{"compound": "A15 Ta₃Sn", "system": "Ru-for-Sn substitution, 1 of 8 replaced", "method": "GGA-PBEsol", "substitution energy [eV]": -0.30}
{"compound": "Au12Ag3Ga", "space_group": "P4/mmm", "system": "neutral Au vacancy (site 5 of 5), 32-atom cell", "method": "r²SCAN", "N(E) within ~0.4 eV of EF [states/eV per atom]": 0.296}
{"compound": "monoclinic Ga₂Si₂O₇", "space_group": "C2/m", "system": "Pb-for-Ga substitution, 1 of 8 replaced", "method": "r²SCAN", "M_tot per cell [μ_B]": 1, "largest local spin magnetic moment μ_spin [μ_B]": 0.209}
{"compound": "HfTaN2", "space_group": "P-3m1", "system": "Zr substituting for Hf, 1 in 9", "method": "HSE", "substitution energy [eV]": -0.23}